Simulation summary

Task: estimate the HSE result for Ca2GdOsO6 in C2/m.
Answer: calculated band gap 2.28 eV

Task: estimate the r²SCAN result for intermetallic MnPt₂Zn in #123.
Answer: sizes of spin moments (with spin-orbit coupling, Mn) 4.06 μB

Task: estimate the r²SCAN result for Cm₆OsO₁₂ in #148.
Answer: sizes of spin moments (with spin-orbit coupling, Cm) 6.00 μB and sizes of spin moments (with spin-orbit coupling, Os) 1.33 μB

Task: estimate the r²SCAN result for V₃MnGa₂C₂ (vanadium manganese gallium carbide) in #156 (remark: metallic, and in good metals electrons carry most of the heat).
Answer: bulk over shear modulus 1.45, longitudinal sound speed 7.12 km/s, transverse sound speed 4.27 km/s, mean sound speed 4.72 km/s, Debye temperature 618 K and minimum lattice thermal conductivity 1.7 W/(m K)